Simulation summary

- SiCl4 on an otherwise clean Ir(111) surface, coverage 0.98 per nm², intact: rev-vdW-DF2 (remark: at best metastable, as a reacted form is lower in r2SCAN+rVV10) shortest bond from adsorbate Si to surface Ir 2.35 Å
- SiHCl adsorbed on Si-terminated IrSi(011) (axes b < a < c): rev-vdW-DF2 shortest bond from adsorbate Si to surface Ir 2.35 Å, Si-H bond length within the adsorbate 1.50 Å, Si-Cl bond length within the adsorbate 2.09 Å